formula, space group, case, functional, remark, electron effective mass m* [m₀]
Al2Ge2O7, "C2/m, monoclinic", pressure: 9 GPa, r2SCAN meta-GGA, -, 0.38
C6H2Br2N2O, P212121, at 3 GPa, DFT-LDA, -, 3.22
CrFBr2, "Immm, orthorhombic", -, rev-vdW-DF2, doubtful, 1.15
C4H12Br4FeAs, F-43m, +3% shear strain between [001] and [110], HSE06+D3, doubtful: the result may have an error that comes from the set-up or the analysis, 3.41
Li2BrI, P4/mmm, -, DFT (PBEsol), doubtful, 0.34
AlBN2, "Pmm2, orthorhombic", pressure: 4 GPa, DFT-LDA, -, 0.64
Zn2Mg2SSe3, P3m1, -, DFT (PBEsol), -, 0.14
Mg2CdI6, "C2/m, monoclinic", pressure: 8 GPa, r²SCAN+D3(BJ), -, 0.46
Rb4TaNb3N8, P-4, -, r2SCAN meta-GGA, -, 0.58
Mg2Nb2O7, "C2/m, monoclinic", -, DFT (PBEsol), -, 1.91
CdAl2O4, "Imma, orthorhombic", +1.5% (001) biaxial strain, r²SCAN+SOC, -, 0.31
ordered WSe1.5Te0.5, "P3m1, trigonal", -, rev-vdW-DF2, -, 0.48
C22H14N2O2S, "C2/c, monoclinic", +1.6% (100) biaxial strain, SCC-DFTB+LJ (tight binding), doubtful, 9.32
ordered GaTe0.5S0.5, "R3m, rhombohedral", "-3% strain along the [1-100] axis, no transverse cell relaxation", rev-vdW-DF2, -, 0.14
KSbCl4, "C2/m, monoclinic", -, rev-vdW-DF2, doubtful, 0.80
PtS2Cl6, P-1, at 1 GPa, rev-vdW-DF2, -, 0.66